Computed values

Si(100)-(2×1) surface with one NH₂ and one H per dimer and all NH₂ groups aligned on one side of the row, reaction Si-H* + Ru(EtCp)2 → Si-Ru(EtCp)* + EtCpH (Ru(EtCp)2 = bis(ethylcyclopentadienyl)ruthenium) at a full inhibitor layer of butanethiol (bound by BuSH + NH2* → C4H9S* + NH3; 3.4 per nm²), less one molecule per cell,, simulation cell cross-section 1.18 nm²; r2SCAN+rVV10 (remark: not checked against measurements; a spectator ligand has slipped on or left its metal; an unconfirmed saddle); ΔE‡ relative to the separated reactants: 1.29 eV